First-principles data

- Sn2Ge3SeTe4 (space group Imm2, no. 44): HISS calculated minimum vertical band gap 0.589 eV
- vacancy-ordered double perovskite Cs2TiCl6: LDA (VWN) calculated minimum vertical band gap 2.154 eV
- CsYW2O8 (space group P-3m1, no. 164): PBE0 calculated minimum vertical band gap 7.045 eV
- CdInAlTe4 (space group I-4): HSE06 calculated minimum vertical band gap 1.956 eV, harmonic mean of the directional hole effective masses 0.305 m_e